Calculated properties

Formula & Symmetry & System & Method & Remark & Result & measured \\
\hline
Ti$_2$NbAlC$_2$ & P3m1, #156 & - & DFT (PBEsol) & - & B$_0$ 178 GPa & - \\
SrSn$_2$TeS$_2$ & C2, #5 & - & AM05 & doubtful: the cell and its end members may not have kept one structure & mixing enthalpy with respect to Immm SrSn$_2$Te$_3$ and Immm SrSn$_2$S$_3$ 36.22 meV atom⁻¹ & - \\
InAlSb2 & R3m & - & hybrid DFT (HSE06) & - & mean atomic volume 32.1 Å³ per atom & - \\
Sr$_2$CaInN$_3$ & P4/mmm, #123 & - & rVV10 & doubtful: it includes the strain energy of another functional's geometry & heat of formation -0.56 eV atom⁻¹ & - \\
ordered Cd$_{0.625}$Hg$_{0.375}$S & P3m1, #156 & - & RS-DDH & - & computed direct gap E$_g$,dir 1.278 eV & - \\
PbMg$_4$SeTe$_4$ & I4/mmm, #139 & at 4 GPa & DFT (PBEsol) & doubtful & static relative permittivity 26.3 & - \\
Cs$_3$BrCl$_2$ & Cmcm, #63 & - & DFT (PBEsol) & - & harmonic average of the effective mass of holes over crystal directions 2.020 mₑ; modulus of rigidity (Hill average) 5.77 GPa; Hill Young's modulus E$_H$ 15.16 GPa; ω$_{max}$(Γ) of the simulation cell 126.0 cm⁻¹; mixing enthalpy with respect to P63/mmc CsCl and P63/mmc CsBr 3.213 meV atom⁻¹; Poisson's ratio (Voigt–Reuss–Hill average) 0.312 & - \\
Sr$_2$AlNbO$_6$ & Fm-3m, #225 & -1% biaxial strain in the (001) plane & DFT (PBEsol) & - & mean atomic volume 11.6 Å³ per atom & - \\
PtTe$_5$ & P2/m, #10 & +3.38% shear strain between [010] and [100] & DFT (r2SCAN) & - & computed energy band gap 0.00 eV & - \\
Sc$_5$N$_4$ & R-3m, #166 & - & r2SCAN+D3(BJ) & - & frequency of the lowest Γ-point optical mode (negative values denote imaginary frequencies) 97.14 cm⁻¹ & - \\
MgSe & R3m, #160 & -0.8% uniaxial strain along [1-100] & DFT (r2SCAN) & - & mean atomic volume 26.1 Å³ per atom & - \\
ordered CaSnSb$_{0.5}$P$_{0.5}$ & P4mm, #99 & - & LAK & doubtful: it includes the strain energy of another functional's geometry & heat of formation -0.61 eV atom⁻¹ & - \\
GaTe & R-3m & on the lattice of GaSe & mTASK & - & computed energy band gap 0.71 eV & unstrained GaTe (layered, C2/m): band gap 1.8 eV (0 K) \\
Hf$_3$PbO$_8$ & Immm, #71 & -2% biaxial strain in the (001) plane & hybrid DFT (HSE06) & - & computed energy band gap 3.34 eV & - \\
zinc blende BeS & F-43m, #216 & +2% biaxial strain in the (110) plane & PET-OMat-S (machine-learned potential) & - & E$_{strained}$ − E$_{unstrained}$ 7.588 meV atom⁻¹; half-trace of the in-plane stress tensor (compression negative) 4.063 GPa & - \\
Hg3CdSe2Te2 & R3m & - & DFT (r2SCAN) & - & computed energy band gap 0.00 eV & - \\
Ag$_2$CdSnSe$_2$S$_2$ & Pm, #6 & - & DFT (PBEsol) & - & heat of formation -0.26 eV atom⁻¹ & - \\
Zr$_2$Ir$_2$BiSb & P-4m2, #115 & - & optB88-vdW & - & frequency of the lowest Γ-point optical mode (negative values denote imaginary frequencies) 83.50 cm⁻¹ & - \\
ordered Rb$_{0.5}$K$_{0.5}$NaSe$_{0.75}$S$_{0.25}$ & I4mm, #107 & - & hybrid DFT (HSE06) & doubtful: it includes the strain energy of another functional's geometry & mixing enthalpy with respect to P4mm RbKNa$_2$Se$_2$ and P4mm RbKNa$_2$S$_2$ 3.617 meV atom⁻¹ & - \\
Na$_2$AgScCl$_6$ & R-3, #148 & - & r2SCAN+D3(BJ)-ATM & - & heat of formation -1.98 eV atom⁻¹ & - \\
CsBrF & I4/mmm & - & DD-r2SCANH & - & computed direct gap E$_g$,dir 5.854 eV & - \\
ScZrZn$_2$ & Fm-3m, #225 & - & DFT (PBEsol) & - & frequency of the lowest Γ-point optical mode (negative values denote imaginary frequencies) 138.8 cm⁻¹; total EPC strength λ 0.431; electronic mean free path ℓ at room temperature 2.963 nm & - \\
LiBaAs & P-6m2, #187 & - & rev-vdW-DF2 & - & computed energy band gap 0.52 eV & - \\
Th$_3$Te$_3$H$_3$IBr$_2$ & Cm, #8 & - & rVV10 & doubtful & harmonic average of the effective mass of holes over crystal directions 0.956 mₑ & - \\